Computed values

compound & space group & system & method & remark & result \\
\hline
L21 TiPd₂Al & - & substitutional Mo impurity at the Ti site (Mo_Ti), 1-in-8 replacement & r²SCAN & - & substitutional energy 2.39 eV \\
ScHf₃Al₈ & P3m1 & neutral Al vacancy (V_Al) (site 2 of 4), 36 atoms per supercell & r²SCAN & - & avg. 1NN radial relaxation around the defect (+ outward, − inward) -0.148 angstrom; largest host-atom relaxation distance 0.169 angstrom \\
VSiO₃ & C2/c & (001) slab, film thickness 5.0 Å & HSE06 & not the ground state & net magnetization 0.40 μ_B/atom \\
K2TaNbO6 & Cm & neutral O vacancy (site 4 of 4), 30-atom cell, from the pure elements & r²SCAN & - & defect formation energy 6.32 eV \\
Pd₃B & Pnma & substitutional Pt impurity at the Pd site (Pt_Pd) (13-fold site), 1-in-24 replacement & r²SCAN & - & electronic DOS in a window of about ±0.4 eV centered on the Fermi energy 0.354 states/eV per atom \\
Zr₃NbPd₂ & P4/mmm & - & BEEF-vdW & - & electronic DOS in a window of about ±0.2 eV centered on the Fermi energy 1.178 states/eV per atom \\
Sr₂Cu₄GeAs₃ & P-4m2 & neutral Ge-on-As antisite (Ge_As) (5-fold site), 30 atoms per supercell & GGA-PBEsol & - & electronic DOS in a window of about ±0.4 eV centered on the Fermi energy 0.320 states/eV per atom \\
ordered NbW₀.₅Mo₀.₅ & P4/mmm & - & GGA-PBEsol & - & electronic DOS in a window of about ±0.2 eV centered on the Fermi energy 0.574 states/eV per atom; Fermi-surface average of vF 7.626 10⁵ m/s; Voigt–Reuss–Hill shear modulus 86.44 GPa; VRH Young's modulus 231.6 GPa; C11 407.1 GPa; C12 159.1 GPa \\
LaHI₂ & - & neutral H vacancy (V_H) in a sheet, 64 atoms per supercell & HSE06 & - & IP 4.52 eV \\
V₆RhPt & Pm-3 & substitutional Fe impurity at the Rh site (Fe_Rh), 1-in-4 replacement & LDA & doubtful: it includes the strain energy of another functional's geometry & substitutional energy 0.34 eV \\
ordered Ga₀.₂Al₀.₈P₀.₂As₀.₈ & Imm2 & (100) slab, film thickness 4.0 Å & GGA-PBEsol & - & IP 5.65 eV \\
Rb₂SrSn₂Se₄ & C2/m & (010) slab, film thickness 8.4 Å & TM & - & E_vac − E_CBM 2.66 eV \\
Mg₆Pt₂Ag & P-3m1 & (10-10) slab, film thickness 11.9 Å & WC & - & workfunction 3.38 eV \\
TiMoC & I4₁md & - & PET-OMat-S (machine-learned potential) & - & lowest optical-branch frequency at the BZ center (negative for an imaginary mode) 147.5 cm^-1 \\
TaRuAu & I4mm & (110) slab, film thickness 7.0 Å & GGA-PBEsol & - & calculated energy band gap 0.00 eV \\
Rh₃Ga₂Al₂ & R-3m & substitutional Zn impurity at the Al site (Zn_Al), 1-in-8 replacement & HSE06 & - & electronic DOS in a window of about ±0.4 eV centered on the Fermi energy 0.346 states/eV per atom \\
cadmium iodide & - & substitutional S impurity at the I site (S_I) in a sheet, 1-in-24 replacement & HSE06 & - & calculated widest band gap in the vicinity of the Fermi level 2.195 eV; calculated electronic gap between occupied and empty levels 1.246 eV; net spin magnetisation per cell 1 Bohr magnetons; largest local magnetic moment (spin contribution) 0.484 Bohr magnetons \\
CaAg₂S₂ & P-3m1 & (11-20) slab, film thickness 6.2 Å & HISS & - & IP 5.59 eV \\
PbRuO3 & P21/m & - & r2SCAN+D3(BJ) & doubtful & effective mass of electrons 2.90 m0 \\
In₃As₂Sb & P-3m1 & neutral Cu in an interstitial position (Cuᵢ), 24 atoms per supercell & HSE06 & - & electronic DOS in a window of about ±0.4 eV centered on the Fermi energy 0.369 states/eV per atom \\
Sc₃Si₅ & P1 & - & AM05 & - & electronic DOS in a window of about ±0.4 eV centered on the Fermi energy 0.319 states/eV per atom \\
Ca₃CuN₂O & P4/mmm & (110) slab, film thickness 12.3 Å & r²SCAN & - & γ_surf 0.74 J m⁻² \\
Rh₂Pd & I4/mmm & (100) slab, film thickness 5.4 Å & r²SCAN & - & electronic DOS in a window of about ±0.2 eV centered on the Fermi energy 1.966 states/eV per atom \\
TaNb₄Si₃ & C2/c & substitutional In impurity at the Si site (In_Si) (next to 8 Nb and 2 Si), 1-in-12 replacement & GGA-PBEsol & - & electronic DOS in a window of about ±0.4 eV centered on the Fermi energy 0.575 states/eV per atom \\
ZrNiSi & P4/nmm & substitutional Cu impurity at the Ni site (Cu_Ni), 1-in-8 replacement & HSE06 & - & electronic DOS in a window of about ±0.4 eV centered on the Fermi energy 0.370 states/eV per atom \\
SnGa₄S₇ & Pc & - & LAK & doubtful: it includes the strain energy of another functional's geometry & formation energy from the elements -0.87 eV per atom \\
tetragonal platinum(II) sulfide & - & substitutional Ag impurity at the Pt site (Ag_Pt), 1-in-16 replacement & r²SCAN & - & substitutional energy 1.30 eV \\
Ba₂Mg₃Ag & R-3m & neutral Ag vacancy (V_Ag), 24 atoms per supercell & r²SCAN & - & electronic DOS in a window of about ±0.4 eV centered on the Fermi energy 0.843 states/eV per atom \\
Hf₂TiPd₂Ni₂Sb₄ & P1 & substitutional Ag impurity at the Ni site (Ag_Ni) (site 1 of 2), 1-in-6 replacement & HISS & - & electronic DOS in a window of about ±0.4 eV centered on the Fermi energy 0.230 states/eV per atom \\
LuCu₂O₄ & I4₁/a & - & r²SCAN & - & electronic DOS in a window of about ±0.4 eV centered on the Fermi energy 0.242 states/eV per atom; spin polarization near the Fermi level 90.59 %; largest local magnetic moment (spin contribution) 0.343 Bohr magnetons \\
Hf₂NbSb & P4/mmm & substitutional Zr impurity at the Nb site (Zr_Nb), 1-in-8 replacement & GGA-PBEsol & - & substitutional energy -0.06 eV \\
In6P4AsSb & C2 & neutral P vacancy (site 1 of 4), 36-atom cell & HSE06 & - & calculated widest band gap in the vicinity of the Fermi level 0.352 eV; calculated electronic gap between occupied and empty levels 0.000 eV \\